First-principles data

| Compound | Method | Remark | Result |
|---|---|---|---|
| zinc sulfide (111)A [F$\bar{4}$3m]/Ho$_{2}$O$_{2}$Se (0001) [P$\bar{3}$m1] stack | r2SCAN+rVV10 with HSE06 band edges | 4f levels left out | hole barrier from the film into the substrate -0.565 eV; electron barrier from the substrate into the film -0.124 eV |
| lithium chloride (100) [Fm$\bar{3}$m]/copper gallium sulfide (101) [I$\bar{4}$2d] stack, fit 2 | r2SCAN+rVV10 with HSE06 band edges | - | hole barrier from the film into the substrate -2.79 eV; electron barrier from the substrate into the film 2.92 eV |
| zirconia (001) [P4$_{2}$/nmc] with a niobium-germanium (100) [Pm$\bar{3}$n] overlayer | r2SCAN+rVV10 | - | closest atomic contact across the interface 2.20 Å; dipole potential step across the interface -0.521 eV |
| bilayer with copper tungsten sulfide on top of BiClTe | r2SCAN+rVV10 with HSE06 band edges | - | electron barrier from the bottom layer into the top layer 0.579 eV |
| lead selenide (110) [Fm$\bar{3}$m] with a Nb$_{2}$B$_{3}$ (010) [Cmcm] overlayer | r2SCAN+rVV10 | - | closest atomic contact across the interface 2.65 Å; dipole potential step across the interface 0.138 eV |
| cesium azide (100) [I4/mcm]/strontium metatantalate (101) [Pnma] stack | r2SCAN+rVV10 with HSE06 band edges | - | hole barrier from the film into the substrate 1.34 eV; electron barrier from the substrate into the film 1.94 eV |
| alumina (01$\bar{1}$2) [R$\bar{3}$c] with a platinum(II) sulfide (101) [P4$_{2}$/mmc] overlayer | r2SCAN+rVV10 | - | work of separation 0.868 J m-2; closest atomic contact across the interface 2.22 Å; dipole potential step across the interface 0.353 eV |
| barium orthostannate (001) [I4/mmm]/barium molybdate (001) [I4$_{1}$/a] stack | r2SCAN+rVV10 with HSE06 band edges | - | hole barrier from the film into the substrate 2.12 eV; electron barrier from the substrate into the film 1.02 eV |
| P63/mmc CuAlO2(11-20) on R-3 MnTiO3(01-12) | r2SCAN+rVV10 with HSE06 band edges | - | hole barrier from the film into the substrate 0.431 eV; electron barrier from the substrate into the film 0.578 eV |
| copper (110) [Fm$\bar{3}$m] with a hafnium tritelluride (001) [P2$_{1}$/m] overlayer, fit 4 | r2SCAN+rVV10 | - | work of separation 1.30 J m-2; closest atomic contact across the interface 2.51 Å; V$_{CPD}$ 0.456 eV |
| thallium(I) oxide (0001) [R$\bar{3}$m] with a cesium bromide (110) [Pm$\bar{3}$m] overlayer | r2SCAN+rVV10 | - | work of separation 0.259 J m-2; closest atomic contact across the interface 3.84 Å; dipole potential step across the interface -0.558 eV |
| silver thioarsenate (010) [Pmn2$_{1}$]/yttrium oxyfluoride (01$\bar{1}$2) [R$\bar{3}$m] stack, fit 2 | r2SCAN+rVV10 with HSE06 band edges | - | hole barrier from the film into the substrate 2.11 eV; electron barrier from the substrate into the film -2.97 eV |